Simulation summary

We ran HSE06 on r2SCAN geometries on ZnTe (F-43m) with 6.25% of the Te atoms replaced by I (1.1×10²¹ cm⁻³) (ordered neutral dopants, r2SCAN+rVV10 lattice parameters of the pristine host, spin-orbit coupling neglected) (remark: not checked against measurements) and found that its penetration of the Fermi level into the rigid conduction band of the undoped host filled with as many electrons is 0.731 eV and its Fermi-level DOS of the undoped crystal in the rigid-band approximation (RBA) at the same electron density n is 7.1e+21 per eV per cm³.
We ran r2SCAN on r2SCAN+rVV10 geometries on 2H-MoSe2 (P63/mmc) with Cl on 1% of the Se sites (3.2×10²⁰ cm⁻³) (bulk layered crystal, periodic array of neutral dopants, at the undoped r2SCAN+rVV10 lattice, site symmetry 3m, no spin-orbit coupling) (remark: not checked against measurements; another form is close in energy, and other methods may prefer it; the sampled k-points may miss some valleys) and found that its E_F − E_CBM of the pure host at equal electron concentration with a homogeneous compensating background charge is 0.083 eV.
When GaAlAs2 (P-4m2) with a substitutional S concentration of 6.8×10²⁰/cm³ (3.12% of As lattice sites) (chemically ordered alloy, periodic neutral impurities, r2SCAN lattice of the undoped host, spin-orbit coupling neglected) is calculated with TASK on r2SCAN geometries (remark: not checked against measurements; the sampled k-points may miss some valleys), the E_F − E_CBM of the pure host at equal electron concentration with a homogeneous compensating background charge is 0.459 eV.
When Y-doped cubic SrTiO3 (Pm-3m) with 6.25% of the Sr sites substituted (1.0×10²¹ cm⁻³) (neutral dopants in a periodic supercell, undoped r2SCAN lattice parameters, without SOC) is calculated with LAK on r2SCAN geometries (remark: not checked against measurements; forms that distort the whole host were lower), the penetration of the Fermi level into the rigid conduction band of the undoped host filled with as many electrons is 0.147 eV and the Fermi-level DOS of the undoped crystal in the rigid-band approximation (RBA) at the same electron density n is 1.3e+22 per eV per cm³.
When Sc-doped InGaZnO4 (R3m, 6.25% of Zn sites, 7.7×10²⁰ cm⁻³) (Ga and Zn on separate crystal planes, periodically arranged neutral dopants, cell fixed to the undoped r2SCAN one, spin-orbit interaction omitted) is calculated with r2SCAN (remark: not checked against measurements), the Fermi level position above the CBM is 0.981 eV.
We ran LAK on r2SCAN geometries on GaP (F-43m) with 6.25% of the P atoms replaced by S (1.5×10²¹ cm⁻³) (neutral dopants in a periodic supercell, undoped r2SCAN lattice parameters, without SOC) (remark: not checked against measurements; the sampled k-points may miss some valleys) and found that its E_F − E_CBM of the pure host at equal electron concentration with a homogeneous compensating background charge is 0.306 eV.
We ran TASK on r2SCAN geometries on 2H-CdSe (P6₃mc) with Br substituting for 2.78% of the Se, 4.9×10²⁰ cm⁻³ (ordered neutral dopants, r2SCAN+rVV10 lattice parameters of the pristine host, spin-orbit coupling neglected) (remark: not checked against measurements) and found that its E_F − E_CBM of the pure host at equal electron concentration with a homogeneous compensating background charge is 0.964 eV.
When InN:Ge (P6₃mc) with [Ge] = 4.5×10²⁰ cm⁻³ (1.39% of In sites) (neutral dopants in a periodic supercell, undoped r2SCAN lattice parameters, without SOC) is calculated with LAK on r2SCAN geometries (remark: not checked against measurements), the penetration of the Fermi level into the rigid conduction band of the undoped host filled with as many electrons is 1.178 eV and the Fermi-level DOS of the undoped crystal in the rigid-band approximation (RBA) at the same electron density n is 1e+21 per eV per cm³.
We ran LAK on r2SCAN geometries on GaP (F-43m) with 6.25% of the Ga atoms replaced by Sn (1.5×10²¹ cm⁻³) (neutral dopants in a periodic supercell, undoped r2SCAN lattice parameters, without SOC) (remark: not checked against measurements) and found that its penetration of the Fermi level into the rigid conduction band of the undoped host filled with as many electrons is 0.308 eV and its Fermi-level DOS of the undoped crystal in the rigid-band approximation (RBA) at the same electron density n is 9.9e+21 per eV per cm³.
We ran TASK on r2SCAN geometries on La-doped cubic SrTiO3 (Pm-3m) with 12.5% of the Sr sites substituted (2.1×10²¹ cm⁻³) (neutral dopants in a periodic supercell, undoped r2SCAN lattice parameters, without SOC) (remark: not checked against measurements; forms that distort the whole host were lower) and found that its E_F − E_CBM of the pure host at equal electron concentration with a homogeneous compensating background charge is 0.210 eV.
When cubic SrTiO3 (Pm-3m) with F on 2.08% of the O sites (1.0×10²¹ cm⁻³) (periodic array of neutral dopants, at the undoped r2SCAN lattice, no spin-orbit coupling) is calculated with HSE06 on r2SCAN geometries (remark: not checked against measurements; forms that distort the whole host were lower), the E_F − E_CBM of the pure host at equal electron concentration with a homogeneous compensating background charge is 0.178 eV.
When InAlP2 (P-4m2) with Te on 1.56% of the P sites (3.4×10²⁰ cm⁻³) (ordered alloy, periodic array of neutral dopants, at the undoped r2SCAN lattice, no spin-orbit coupling) is calculated with TASK on r2SCAN geometries (remark: not checked against measurements; the sampled k-points may miss some valleys), the Fermi level position above the CBM is 0.038 eV.